Relaxed structures from a DFT study of Mg on Sn's site in Zn2SnO4 (P4122)

They can include metastable forms and reference structures, such as a clean host or a free molecule. Learned potentials proposed many of the starting structures, and made any amorphous part.

A periodic cell (MgO160Sn39Zn80), relaxed in r2SCAN:
280
Lattice="6.133 12.266 -8.6148 6.133 12.266 8.6148 12.266 -6.133 -8.6148" pbc="T T T"
O 18.358 7.71 -15.166
Zn 17.049 6.145 -15.09
O 16.835 3.215 -13.018
O 16.845 6.077 -12.989
O 16.805 9.337 -12.988
Sn 15.34 4.705 -12.931
O 13.838 6.076 -12.872
Zn 18.393 10.896 -12.915
O 13.828 9.344 -12.827
O 19.964 9.339 -12.838
Zn 16.839 7.683 -11.839
O 15.196 4.56 -10.861
Zn 13.644 -0.009 -10.766
Sn 13.706 3.062 -10.777
O 12.33 4.563 -10.83
Zn 13.643 6.132 -10.77
Sn 13.692 9.199 -10.759
Sn 19.827 9.198 -10.771
O 12.302 10.698 -10.791
O 15.171 10.699 -10.836
O 18.451 10.7 -10.817
Zn 19.773 12.265 -10.764
O 12.329 1.564 -10.721
O 15.202 1.585 -10.687
O 12.319 7.699 -10.713
O 15.188 7.714 -10.681
O 18.452 7.697 -10.71
O 18.458 13.837 -10.711
O 21.33 13.844 -10.686
Zn 10.659 10.577 -9.757
Zn 10.71 4.56 -9.704
Zn 16.835 4.579 -9.692
Zn 16.833 10.704 -9.694
O 13.831 0.066 -8.668
O 13.846 2.931 -8.703
O 13.833 6.193 -8.667
O 7.718 9.017 -8.705
O 13.839 9.071 -8.688
O 19.965 12.329 -8.665
O 13.752 12.381 -8.651
O 19.979 15.193 -8.697
Zn 12.237 -4.531 -8.642
O 10.702 0.06 -8.562
Zn 12.269 1.377 -8.616
Sn 15.335 1.435 -8.614
O 10.708 6.166 -8.559
O 16.829 6.194 -8.56
Sn 9.202 7.526 -8.617
Zn 12.267 7.5 -8.609
Zn 18.398 7.51 -8.61
Sn 15.33 7.57 -8.611
O 8.432 12.048 -8.633
O 9.965 12.048 -8.59
O 16.814 12.319 -8.561
Zn 18.396 13.64 -8.616
Sn 15.328 13.698 -8.618
Sn 21.469 13.704 -8.619
Zn 12.297 13.871 -8.583
O 10.69 2.923 -8.534
O 10.687 9.014 -8.521
O 16.817 9.062 -8.529
O 16.823 15.187 -8.535
Zn 13.803 -1.57 -7.552
Zn 7.685 4.557 -7.544
Zn 13.83 4.571 -7.538
Zn 7.742 10.578 -7.463
Zn 13.784 10.737 -7.535
Zn 19.952 10.705 -7.541
Zn 19.96 16.833 -7.539
O 15.456 13.844 -6.55
O 21.609 13.851 -6.551
O 9.346 -4.556 -6.542
Zn 10.883 0.001 -6.458
O 9.34 1.572 -6.547
O 12.207 1.564 -6.512
O 15.474 1.588 -6.542
Sn 10.835 3.064 -6.464
Zn 10.894 6.127 -6.457
Zn 17.029 6.134 -6.458
O 6.081 7.705 -6.52
O 9.341 7.689 -6.543
O 12.215 7.699 -6.507
O 15.474 7.706 -6.542
O 18.339 7.703 -6.513
Sn 4.706 9.203 -6.473
Sn 16.962 9.2 -6.458
O 12.122 10.763 -6.466
Zn 10.696 12.305 -6.464
Zn 17.015 12.263 -6.459
O 12.155 13.787 -6.549
O 18.334 13.828 -6.517
O 9.341 13.86 -6.547
Sn 10.781 15.323 -6.469
Sn 16.963 15.329 -6.466
Zn 17.023 18.393 -6.462
Sn 10.823 -3.059 -6.436
O 9.324 -1.576 -6.361
O 12.193 -1.561 -6.391
O 9.337 4.547 -6.383
O 12.212 4.563 -6.405
O 15.477 4.558 -6.37
Sn 10.834 9.186 -6.444
O 6.095 10.703 -6.435
O 15.451 10.685 -6.384
O 18.332 10.701 -6.41
O 12.194 16.811 -6.397
O 15.472 16.82 -6.38
O 18.343 16.827 -6.412
O 21.623 16.835 -6.39
O 9.327 10.623 -6.297
Zn 7.693 1.548 -5.394
Zn 13.829 1.555 -5.389
Zn 7.696 7.681 -5.383
Zn 13.835 7.685 -5.383
Zn 7.737 13.818 -5.41
Zn 13.785 13.809 -5.411
Zn 19.96 13.818 -5.393
Zn 19.961 19.959 -5.383
O 10.688 -0.059 -4.351
O 4.558 3.204 -4.388
O 10.692 3.202 -4.393
O 16.839 3.218 -4.378
O 4.569 6.081 -4.372
O 10.707 6.066 -4.36
O 10.713 9.324 -4.368
O 16.816 9.329 -4.387
O 16.832 12.2 -4.364
O 10.684 15.481 -4.385
O 16.823 15.467 -4.397
O 10.693 18.339 -4.359
O 16.833 18.33 -4.364
Zn 6.119 -1.37 -4.304
Sn 9.183 -1.425 -4.293
Sn 9.204 4.696 -4.315
Sn 15.343 4.702 -4.302
Zn 6.129 4.757 -4.31
Zn 12.275 4.75 -4.306
O 7.702 6.067 -4.255
O 16.845 6.075 -4.349
Sn 9.209 10.811 -4.253
Sn 15.33 10.831 -4.312
Zn 6.143 10.888 -4.307
Zn 12.257 10.908 -4.334
Zn 18.406 10.879 -4.304
O 10.687 12.201 -4.34
O 13.825 12.203 -4.267
O 19.968 12.21 -4.257
Sn 9.189 16.967 -4.307
Zn 12.255 17.007 -4.314
Sn 15.329 16.955 -4.312
Zn 18.403 17.019 -4.312
O 13.829 18.328 -4.26
O 7.68 -0.053 -4.233
O 13.825 -0.052 -4.245
O 7.715 3.196 -4.234
O 13.855 3.206 -4.22
O 13.841 6.073 -4.248
O 7.71 9.323 -4.206
O 13.832 9.344 -4.235
O 19.974 9.348 -4.228
O 7.706 12.195 -4.248
O 13.841 15.453 -4.236
O 19.987 15.473 -4.234
Zn 4.522 1.552 -3.192
Zn 10.712 1.561 -3.23
Zn 4.577 7.696 -3.24
Zn 10.714 7.674 -3.218
Zn 16.887 7.684 -3.21
Zn 10.702 13.833 -3.237
Zn 16.845 13.823 -3.239
Zn 16.841 19.95 -3.243
Zn 10.706 19.957 -3.24
Sn 7.572 3.066 -2.174
Sn 13.708 3.067 -2.151
O 2.945 4.58 -2.235
O 6.203 4.566 -2.219
O 9.069 4.55 -2.248
O 12.338 4.569 -2.204
O 15.219 4.557 -2.228
Zn 7.511 6.129 -2.154
Zn 13.666 6.13 -2.154
Sn 13.699 9.199 -2.161
O 6.189 10.697 -2.202
O 9.056 10.673 -2.2
O 12.326 10.697 -2.21
O 15.19 10.691 -2.244
O 18.466 10.681 -2.218
Zn 7.504 12.266 -2.152
Zn 13.637 12.261 -2.159
Sn 13.697 15.322 -2.164
O 9.053 16.824 -2.234
O 12.324 16.825 -2.211
O 15.192 16.808 -2.244
Zn 13.634 18.39 -2.164
Sn 13.703 21.454 -2.167
Zn 7.479 0.005 -2.128
O 2.92 1.596 -2.059
O 6.169 1.57 -2.055
O 9.053 1.571 -2.071
O 6.186 7.69 -2.097
O 9.059 7.702 -2.068
O 12.34 7.686 -2.098
O 15.214 7.719 -2.069
O 18.508 7.656 -2.064
Sn 7.553 9.189 -2.14
Sn 19.881 9.194 -2.143
O 9.056 13.843 -2.07
O 12.322 13.826 -2.104
O 15.195 13.836 -2.076
O 12.321 19.968 -2.106
O 15.196 19.957 -2.076
Zn 4.599 4.562 -1.06
Zn 10.71 4.57 -1.084
Zn 16.885 4.609 -1.079
Zn 10.724 10.705 -1.066
Zn 16.845 10.729 -1.098
Zn 10.703 16.842 -1.084
O 1.507 2.943 -0.083
O 7.746 2.969 -0.093
O 7.7 6.193 -0.052
O 13.861 6.184 -0.054
O 7.709 9.049 -0.076
O 13.843 9.053 -0.088
O 7.697 12.327 -0.054
O 13.833 12.321 -0.057
O 7.707 15.193 -0.085
O 13.844 15.184 -0.091
O 13.828 18.434 -0.063
Mg 3.064 1.684 0.004
O 16.916 6.252 0.042
Zn 6.13 7.505 0.005
Zn 12.279 7.494 -0.004
Sn 9.205 7.558 -0.001
Sn 15.342 7.571 0.002
Zn 12.267 13.642 -0.003
Sn 9.2 13.7 -0.002
Sn 15.334 13.695 -0.005
O 10.703 18.462 0.05
Zn 12.271 19.768 -0.005
O 4.623 2.942 0.087
O 4.568 6.195 0.057
O 10.707 6.185 0.05
O 10.699 9.048 0.076
O 4.557 9.066 0.087
O 16.787 9.106 0.097
O 10.702 12.326 0.054
O 10.687 15.196 0.084
O 10.694 21.341 0.073
Zn 7.68 4.597 1.097
Zn 7.68 10.704 1.065
Zn 13.824 10.701 1.067
O 6.07 7.69 2.102
O 9.348 7.703 2.068
O 12.219 7.688 2.094
Sn 10.849 9.191 2.14
O 9.341 13.841 2.067
O 12.209 13.834 2.094
O 3.183 4.576 2.238
Zn 4.748 6.122 2.153
Sn 4.709 9.202 2.159
O 6.078 10.704 2.212
O 9.346 10.674 2.203
O 12.211 10.699 2.203
Zn 10.895 12.269 2.154
Sn 10.831 15.333 2.158
O 9.337 16.823 2.235
O 12.206 16.832 2.206
Zn 10.89 18.401 2.15
Zn 7.693 7.678 3.22
Zn 7.697 13.832 3.23
O 10.692 9.327 4.206
Sn 9.19 10.814 4.255
Zn 6.145 10.91 4.339
O 7.713 12.205 4.342
O 10.691 12.2 4.252
Sn 9.203 16.967 4.308
O 7.689 9.326 4.371
O 9.075 10.626 6.3
O 6.282 10.766 6.47
Zn 7.705 12.306 6.467

A periodic cell (MgO160Sn39Zn80, charge -1, atomic moments summing to 0.9 μB), relaxed in r2SCAN:
280
Lattice="6.133 12.266 -8.6148 6.133 12.266 8.6148 12.266 -6.133 -8.6148" pbc="T T T"
Zn 17.035 6.137 -15.074
O 18.343 7.695 -15.101
O 16.816 3.202 -13.005
O 16.827 6.071 -12.971
O 16.817 9.338 -12.999
Sn 15.33 4.697 -12.924
O 13.829 6.072 -12.872
Zn 18.401 10.89 -12.922
O 13.845 9.333 -12.841
O 19.971 9.34 -12.837
Zn 16.846 7.692 -11.849
O 15.188 4.556 -10.853
O 15.188 10.688 -10.853
Zn 13.645 -0.016 -10.761
Sn 13.698 3.061 -10.771
O 12.324 4.563 -10.824
Zn 13.641 6.13 -10.769
Sn 13.695 9.197 -10.77
Sn 19.831 9.198 -10.773
O 12.321 10.691 -10.832
O 18.455 10.701 -10.817
Zn 19.776 12.266 -10.768
O 12.325 1.562 -10.716
O 15.196 1.582 -10.685
O 12.324 7.693 -10.717
O 15.193 7.712 -10.685
O 18.455 7.699 -10.709
O 18.458 13.837 -10.714
O 21.329 13.847 -10.684
Zn 10.703 4.578 -9.698
Zn 16.836 4.579 -9.695
Zn 16.833 10.712 -9.697
Zn 10.717 10.756 -9.67
O 13.831 0.065 -8.662
O 13.844 2.929 -8.7
O 13.828 6.196 -8.668
O 7.708 9.056 -8.694
O 13.841 9.068 -8.698
O 7.712 12.329 -8.656
O 13.787 12.342 -8.674
O 19.961 12.331 -8.666
O 19.973 15.194 -8.699
Zn 12.364 -4.725 -8.582
O 10.702 0.055 -8.563
Zn 12.27 1.372 -8.614
Sn 15.336 1.429 -8.614
O 10.699 6.192 -8.563
O 16.829 6.195 -8.56
Zn 12.261 7.518 -8.614
Zn 18.4 7.511 -8.61
Sn 9.199 7.57 -8.617
Sn 15.329 7.571 -8.614
O 10.688 12.331 -8.566
O 16.813 12.328 -8.563
Zn 18.387 13.644 -8.619
Zn 12.173 13.677 -8.638
Sn 15.304 13.698 -8.61
Sn 21.466 13.703 -8.616
O 10.688 2.928 -8.534
O 10.69 9.06 -8.534
O 16.819 9.064 -8.532
O 16.806 15.192 -8.536
Zn 13.817 -1.593 -7.562
Zn 7.678 10.749 -7.559
Zn 7.685 4.57 -7.545
Zn 13.823 4.573 -7.543
Zn 13.79 10.727 -7.534
Zn 19.954 10.706 -7.538
Zn 19.956 16.839 -7.542
O 9.345 -4.555 -6.547
Sn 10.844 -3.067 -6.453
Zn 10.891 -0.001 -6.461
O 9.34 1.576 -6.549
O 12.206 1.57 -6.512
O 15.473 1.584 -6.543
Sn 10.832 3.068 -6.463
Zn 10.89 6.136 -6.461
Zn 17.027 6.136 -6.458
O 6.071 7.694 -6.515
O 9.343 7.701 -6.545
O 12.205 7.705 -6.512
O 15.47 7.71 -6.547
O 18.343 7.705 -6.51
Sn 4.702 9.199 -6.461
Sn 10.826 9.208 -6.464
Sn 16.963 9.202 -6.46
Zn 10.779 12.296 -6.517
Zn 17.017 12.265 -6.459
O 9.356 13.828 -6.533
O 12.202 13.823 -6.516
O 15.464 13.841 -6.543
O 18.335 13.834 -6.52
O 21.603 13.847 -6.547
Sn 10.791 15.304 -6.5
Sn 16.956 15.33 -6.467
Zn 17.019 18.396 -6.462
O 9.338 -1.583 -6.379
O 12.204 -1.558 -6.396
O 9.336 4.553 -6.38
O 12.207 4.568 -6.409
O 15.471 4.556 -6.378
O 6.073 10.694 -6.397
O 9.314 10.666 -6.373
O 12.177 10.722 -6.405
O 15.458 10.688 -6.381
O 18.335 10.703 -6.41
O 12.189 16.819 -6.4
O 15.462 16.818 -6.382
O 18.336 16.83 -6.413
O 21.603 16.821 -6.379
Zn 7.69 1.552 -5.392
Zn 13.829 1.552 -5.39
Zn 7.695 7.688 -5.393
Zn 13.826 7.692 -5.388
Zn 7.753 13.821 -5.418
Zn 13.794 13.817 -5.395
Zn 19.956 13.816 -5.389
Zn 19.965 19.953 -5.394
O 10.696 -0.059 -4.356
O 4.557 3.202 -4.388
O 10.689 3.207 -4.392
O 16.826 3.21 -4.388
O 4.565 6.074 -4.368
O 10.7 6.07 -4.359
O 16.83 6.078 -4.364
O 10.683 9.334 -4.39
O 16.814 9.334 -4.395
O 10.692 12.2 -4.358
O 16.84 12.2 -4.362
O 10.689 15.481 -4.395
O 16.821 15.472 -4.395
O 10.696 18.342 -4.357
O 16.827 18.335 -4.362
Zn 6.127 -1.373 -4.308
Sn 9.197 -1.435 -4.31
O 7.7 -0.063 -4.259
Sn 9.196 4.698 -4.31
Sn 15.337 4.703 -4.306
Zn 6.127 4.755 -4.306
Zn 12.267 4.756 -4.307
O 7.699 6.073 -4.257
O 13.832 6.074 -4.255
Sn 9.193 10.831 -4.307
Sn 15.334 10.831 -4.306
Zn 6.133 10.892 -4.306
Zn 12.258 10.907 -4.323
Zn 18.411 10.868 -4.295
O 19.969 12.209 -4.255
Sn 9.198 16.961 -4.314
Zn 12.253 16.998 -4.318
Sn 15.324 16.962 -4.311
Zn 18.396 17.021 -4.31
O 13.823 18.332 -4.256
O 13.832 -0.054 -4.246
O 7.714 3.2 -4.232
O 13.847 3.206 -4.224
O 7.708 9.33 -4.221
O 13.841 9.339 -4.226
O 19.973 9.347 -4.212
O 7.695 12.205 -4.246
O 13.837 12.206 -4.247
O 13.848 15.462 -4.222
O 19.973 15.469 -4.227
Zn 10.706 13.832 -3.252
Zn 4.512 1.55 -3.185
Zn 10.705 1.56 -3.23
Zn 4.574 7.684 -3.23
Zn 10.714 7.694 -3.236
Zn 16.876 7.69 -3.219
Zn 16.845 13.821 -3.239
Zn 10.714 19.959 -3.237
Zn 16.84 19.959 -3.234
Zn 7.496 -0.004 -2.154
Sn 7.554 3.06 -2.164
Sn 13.705 3.069 -2.155
O 9.059 4.549 -2.24
O 2.94 4.571 -2.23
O 6.193 4.569 -2.216
O 12.331 4.57 -2.205
O 15.206 4.557 -2.233
Zn 7.505 6.127 -2.153
Zn 13.655 6.136 -2.154
Sn 7.564 9.196 -2.154
Sn 13.706 9.198 -2.156
O 6.19 10.697 -2.204
O 9.058 10.682 -2.233
O 12.328 10.696 -2.208
O 15.203 10.684 -2.233
O 18.476 10.687 -2.213
Zn 7.51 12.267 -2.156
Zn 13.641 12.263 -2.155
Sn 13.697 15.327 -2.156
O 9.056 16.826 -2.235
O 12.325 16.83 -2.205
O 15.192 16.818 -2.239
Zn 13.637 18.398 -2.159
Sn 13.705 21.471 -2.15
O 2.909 1.562 -2.072
O 6.188 1.556 -2.122
O 9.056 1.577 -2.07
O 6.192 7.696 -2.098
O 9.062 7.706 -2.071
O 12.33 7.697 -2.099
O 15.202 7.709 -2.074
O 18.463 7.691 -2.091
Sn 19.873 9.172 -2.106
O 9.061 13.845 -2.068
O 12.321 13.83 -2.102
O 15.197 13.842 -2.073
O 12.326 19.97 -2.099
O 15.192 19.967 -2.073
Zn 10.703 4.575 -1.085
Zn 16.874 4.595 -1.076
Zn 10.707 10.711 -1.084
Zn 16.871 10.697 -1.079
Zn 10.703 16.843 -1.084
Zn 4.581 4.532 -1.044
O 1.54 2.93 -0.064
O 7.693 2.925 -0.092
O 7.703 6.187 -0.052
O 13.856 6.193 -0.054
O 7.712 9.055 -0.083
O 13.856 9.053 -0.084
O 7.698 12.324 -0.055
O 13.832 12.323 -0.056
O 7.708 15.195 -0.086
O 13.845 15.189 -0.086
O 13.833 18.456 -0.055
Mg 3.066 1.473 0.004
Zn 6.134 7.504 0.002
Zn 12.28 7.505 0.001
Sn 9.203 7.56 -0.003
Sn 15.363 7.567 -0.009
Zn 12.264 13.642 -0.002
Sn 9.198 13.7 0.001
Sn 15.336 13.694 -0.005
Zn 12.268 19.778 0
O 4.593 2.926 0.073
O 4.572 6.195 0.051
O 10.708 6.19 0.05
O 16.879 6.211 0.061
O 4.555 9.065 0.084
O 10.691 9.057 0.08
O 16.839 9.058 0.092
O 10.697 12.324 0.054
O 10.686 15.196 0.087
O 10.699 18.461 0.051
O 10.688 21.334 0.083
Zn 7.66 4.564 1.079
Zn 7.687 10.705 1.074
Zn 13.824 10.702 1.069
O 6.072 7.695 2.101
O 9.342 7.705 2.067
O 12.208 7.695 2.097
Sn 10.835 9.198 2.15
O 9.333 13.843 2.071
O 12.206 13.83 2.094
O 3.192 4.57 2.236
Zn 4.749 6.117 2.15
Sn 4.704 9.2 2.156
O 6.076 10.701 2.212
O 9.336 10.681 2.233
O 12.208 10.697 2.202
Zn 10.885 12.266 2.158
Sn 10.828 15.328 2.162
O 9.335 16.822 2.239
O 12.205 16.829 2.205
Zn 10.883 18.394 2.153
Zn 7.691 7.684 3.228
Zn 7.691 13.832 3.261
O 10.69 9.332 4.216
O 10.7 12.204 4.249
Sn 9.2 10.831 4.307
Zn 6.138 10.907 4.331
Sn 9.199 16.958 4.319
O 7.714 9.33 4.39
O 7.703 12.201 4.366
O 6.221 10.72 6.411
O 9.082 10.666 6.374
Zn 7.615 12.296 6.528

A periodic cell (MgO160Sn39Zn80, charge +1, atomic moments summing to 0.9 μB), relaxed in r2SCAN with forces of up to 0.24 eV/Å left:
280
Lattice="6.133 12.266 -8.6148 6.133 12.266 8.6148 12.266 -6.133 -8.6148" pbc="T T T"
O 18.362 7.713 -15.164
Zn 17.043 6.149 -15.086
O 16.836 3.218 -13.019
O 16.845 6.079 -12.99
O 16.798 9.341 -12.985
Sn 15.338 4.708 -12.93
O 13.837 6.079 -12.867
Zn 18.391 10.897 -12.914
O 13.826 9.35 -12.822
O 19.968 9.332 -12.841
Zn 16.838 7.684 -11.838
O 15.196 4.562 -10.861
Zn 13.643 -0.002 -10.766
Sn 13.706 3.064 -10.776
O 12.332 4.565 -10.829
Zn 13.642 6.133 -10.768
Sn 13.697 9.199 -10.755
Sn 19.825 9.196 -10.772
O 12.304 10.702 -10.792
O 15.167 10.704 -10.832
O 18.451 10.699 -10.821
Zn 19.773 12.264 -10.766
O 12.328 1.568 -10.721
O 15.201 1.584 -10.688
O 12.318 7.707 -10.709
O 15.189 7.715 -10.678
O 18.45 7.698 -10.712
O 18.46 13.836 -10.712
O 21.33 13.843 -10.69
Zn 10.665 10.512 -9.794
Zn 10.713 4.556 -9.704
Zn 16.833 4.581 -9.692
Zn 16.835 10.705 -9.695
O 13.832 0.069 -8.671
O 13.849 2.931 -8.704
O 13.834 6.195 -8.666
O 7.722 9.013 -8.707
O 13.837 9.074 -8.688
O 19.965 12.328 -8.668
O 13.748 12.387 -8.653
O 19.981 15.192 -8.7
Zn 12.219 -4.517 -8.642
O 10.703 0.062 -8.56
Zn 12.268 1.381 -8.617
Sn 15.337 1.436 -8.616
O 10.714 6.164 -8.556
O 16.829 6.197 -8.561
Sn 9.203 7.512 -8.618
Zn 12.273 7.497 -8.608
Zn 18.397 7.513 -8.612
Sn 15.331 7.571 -8.606
O 8.464 12.028 -8.611
O 9.921 12.029 -8.608
O 16.814 12.319 -8.562
Zn 18.398 13.639 -8.616
Sn 15.333 13.701 -8.62
Sn 21.469 13.702 -8.624
Zn 12.314 13.883 -8.578
O 10.69 2.923 -8.534
O 10.682 9.013 -8.522
O 16.815 9.063 -8.529
O 16.826 15.187 -8.536
Zn 13.797 -1.559 -7.551
Zn 7.684 4.553 -7.544
Zn 13.83 4.57 -7.54
Zn 13.79 10.743 -7.54
Zn 19.952 10.705 -7.543
Zn 19.956 16.831 -7.542
Zn 7.727 10.504 -7.425
O 9.361 13.822 -6.553
O 15.458 13.845 -6.555
O 21.608 13.848 -6.552
O 9.346 -4.555 -6.537
Zn 10.884 0.005 -6.457
O 9.341 1.575 -6.547
O 12.209 1.566 -6.514
O 15.477 1.587 -6.542
Sn 10.838 3.065 -6.468
Zn 10.897 6.128 -6.456
Zn 17.027 6.133 -6.462
O 6.082 7.712 -6.522
O 9.336 7.7 -6.545
O 12.215 7.711 -6.509
O 15.474 7.705 -6.541
O 18.337 7.704 -6.513
Sn 4.696 9.202 -6.472
Sn 16.958 9.201 -6.459
O 12.104 10.785 -6.48
Zn 17.019 12.264 -6.461
O 12.162 13.789 -6.545
O 18.336 13.827 -6.518
Sn 10.792 15.331 -6.471
Sn 16.965 15.329 -6.466
Zn 17.024 18.393 -6.461
Sn 10.82 -3.055 -6.43
O 9.32 -1.574 -6.356
O 12.192 -1.561 -6.389
O 9.34 4.55 -6.386
O 12.214 4.566 -6.406
O 15.479 4.557 -6.372
Sn 10.83 9.189 -6.446
O 6.091 10.705 -6.429
O 15.448 10.687 -6.385
O 18.332 10.7 -6.407
Zn 10.722 12.317 -6.413
O 12.198 16.816 -6.401
O 15.473 16.821 -6.378
O 18.344 16.827 -6.409
O 21.621 16.838 -6.391
O 9.327 10.64 -6.304
Zn 7.696 1.55 -5.394
Zn 13.829 1.554 -5.39
Zn 7.691 7.674 -5.377
Zn 13.836 7.684 -5.382
Zn 7.728 13.813 -5.402
Zn 13.804 13.813 -5.402
Zn 19.959 13.815 -5.391
Zn 19.959 19.962 -5.378
O 10.688 -0.057 -4.352
O 4.555 3.198 -4.384
O 10.693 3.206 -4.397
O 16.848 3.221 -4.376
O 4.57 6.079 -4.371
O 10.709 6.07 -4.367
O 10.719 9.329 -4.372
O 16.813 9.332 -4.388
O 16.832 12.202 -4.367
O 10.681 15.471 -4.395
O 16.823 15.469 -4.397
O 10.692 18.336 -4.366
O 16.835 18.328 -4.364
Zn 6.124 -1.37 -4.312
Sn 9.183 -1.416 -4.291
Sn 9.204 4.7 -4.317
Zn 12.275 4.749 -4.307
Sn 15.342 4.702 -4.303
Zn 6.131 4.756 -4.31
O 7.703 6.065 -4.254
O 16.847 6.073 -4.349
Sn 15.329 10.834 -4.314
Zn 6.136 10.887 -4.295
Zn 12.262 10.899 -4.317
Zn 18.404 10.882 -4.304
O 10.688 12.201 -4.338
O 13.821 12.202 -4.268
O 19.969 12.206 -4.25
Sn 9.188 16.964 -4.309
Zn 12.257 17.008 -4.315
Sn 15.329 16.957 -4.31
Zn 18.405 17.016 -4.311
O 13.829 18.332 -4.255
O 13.826 -0.056 -4.248
O 7.676 -0.048 -4.227
O 7.718 3.197 -4.234
O 13.858 3.206 -4.222
O 13.841 6.073 -4.249
O 7.709 9.323 -4.208
O 19.976 9.34 -4.217
O 13.822 9.351 -4.24
Sn 9.204 10.804 -4.247
O 7.706 12.193 -4.249
O 13.84 15.458 -4.235
O 19.99 15.473 -4.235
Zn 4.526 1.55 -3.196
Zn 10.717 1.565 -3.236
Zn 4.578 7.695 -3.24
Zn 10.715 7.671 -3.217
Zn 16.869 7.686 -3.218
Zn 10.7 13.839 -3.225
Zn 16.846 13.825 -3.241
Zn 16.845 19.944 -3.246
Zn 10.703 19.954 -3.245
O 9.072 4.549 -2.252
Sn 7.575 3.067 -2.178
Sn 13.71 3.067 -2.154
O 2.947 4.562 -2.228
O 6.206 4.564 -2.219
O 12.338 4.568 -2.208
O 15.22 4.558 -2.23
Zn 7.515 6.129 -2.155
Zn 13.665 6.131 -2.154
Sn 13.699 9.198 -2.16
O 6.19 10.696 -2.2
O 9.057 10.673 -2.2
O 12.324 10.7 -2.208
O 15.188 10.692 -2.246
O 18.462 10.687 -2.215
Zn 13.64 12.265 -2.155
Sn 13.697 15.324 -2.162
O 9.053 16.819 -2.237
O 12.321 16.826 -2.215
O 15.192 16.813 -2.241
Zn 13.631 18.389 -2.166
Sn 13.705 21.456 -2.168
Zn 7.485 0.011 -2.128
O 6.162 1.572 -2.052
O 9.054 1.571 -2.074
O 6.186 7.688 -2.097
O 9.06 7.702 -2.069
O 12.34 7.688 -2.098
O 15.212 7.721 -2.065
O 18.498 7.663 -2.065
Sn 7.553 9.186 -2.139
Sn 19.869 9.204 -2.138
Zn 7.501 12.267 -2.145
O 9.054 13.841 -2.071
O 12.321 13.828 -2.104
O 15.195 13.838 -2.078
O 12.321 19.977 -2.109
O 15.201 19.968 -2.074
O 2.897 1.56 -2.05
Zn 4.606 4.57 -1.059
Zn 10.711 4.571 -1.085
Zn 16.874 4.612 -1.073
Zn 10.724 10.705 -1.057
Zn 16.839 10.733 -1.095
Zn 10.701 16.841 -1.083
O 1.505 2.939 -0.079
O 7.746 2.968 -0.095
O 7.701 6.194 -0.055
O 13.861 6.184 -0.055
O 7.711 9.048 -0.077
O 13.84 9.054 -0.086
O 7.697 12.329 -0.052
O 13.833 12.323 -0.056
O 7.706 15.192 -0.086
O 13.844 15.184 -0.092
O 13.824 18.431 -0.067
Mg 3.063 1.707 0.005
O 16.92 6.257 0.046
Zn 6.133 7.507 0.005
Zn 12.277 7.494 -0.004
Sn 9.207 7.559 -0.001
Sn 15.336 7.572 0.004
Zn 12.267 13.646 -0.002
Sn 9.2 13.701 -0.001
Sn 15.333 13.697 -0.006
O 10.703 18.462 0.05
Zn 12.268 19.766 -0.007
O 4.624 2.935 0.086
O 4.569 6.197 0.06
O 10.707 6.184 0.052
O 10.699 9.048 0.079
O 4.559 9.067 0.087
O 16.786 9.108 0.101
O 10.703 12.329 0.054
O 10.686 15.196 0.085
O 10.696 21.342 0.074
Zn 7.69 4.602 1.094
Zn 7.684 10.703 1.058
Zn 13.823 10.704 1.068
O 6.073 7.693 2.102
O 9.349 7.703 2.069
O 12.221 7.688 2.095
Sn 10.851 9.188 2.141
Zn 10.897 12.271 2.15
O 9.341 13.84 2.07
O 12.211 13.834 2.097
Zn 10.891 18.4 2.15
O 3.183 4.558 2.231
Zn 4.751 6.128 2.153
Sn 4.71 9.202 2.158
O 6.082 10.704 2.207
O 9.346 10.675 2.204
O 12.21 10.7 2.205
Sn 10.832 15.33 2.158
O 9.336 16.82 2.237
O 12.206 16.832 2.208
Zn 7.695 7.677 3.218
Zn 7.694 13.84 3.22
O 10.693 9.329 4.21
Sn 9.194 10.81 4.251
Zn 6.137 10.899 4.319
O 7.708 12.206 4.34
O 10.69 12.2 4.256
Sn 9.205 16.966 4.31
O 7.685 9.333 4.374
O 9.07 10.647 6.307
Zn 7.666 12.322 6.416
O 6.294 10.785 6.48
